beta-gallium oxide (space group C2/m), P-on-O substitution, O site surrounded by 3 Ga atoms averaging 1.87 Å away, m<sub>tot</sub>(q = +2) = 1 μB, m<sub>tot</sub>(q = +1) = 0 μB, q = +2 not in its ground-state configuration | HISS (remark: one charge is never the lowest (negative U); the host also self-traps holes; from an extrapolated curve; such barriers missed their lab check, and real ones can be far lower) | classical hole trapping barrier from configuration-coordinate potential energy curves, defect charge +1 before capture 0.05 eV
alpha-gallium nitride, O-H pair (O<sub>N</sub>–H<sub>i</sub>), spin state with total moment 1 μB for defect charge +1 and 0 μB for defect charge 0, metastable form of the defect at charge 0 | DD-r2SCAN (remark: one charge is never the lowest (negative U); the pair isn't bound at some charges; such barriers missed their lab check, and real ones can be far lower) | ΔE<sub>b</sub> for electron capture, q = +1 (classical, from potential energy curves along the configuration coordinate) 0.04 eV | electron capture barrier from Marcus theory (initial charge state +1) 0.05 eV | classical hole trapping barrier from configuration-coordinate potential energy curves, defect charge 0 before capture 2.03 eV | activation barrier for capture of a hole at charge 0, Marcus model 1.80 eV
4H-silicon carbide, As-Cl pair (As<sub>Si</sub>–Cl<sub>C</sub>), hh configuration (C at an h site, Si at an h site), magnetic moment 1 μB in charge state +1 and 0 μB in charge state 0 | r2SCAN (remark: depends on the cell's size; such barriers missed their lab check, and real ones can be far lower) | ΔE<sub>b</sub> for electron capture, q = +1 (classical, from potential energy curves along the configuration coordinate) 0.06 eV | electron capture barrier from Marcus theory (initial charge state +1) 0.01 eV | activation barrier for capture of a hole at charge 0, Marcus model 2.12 eV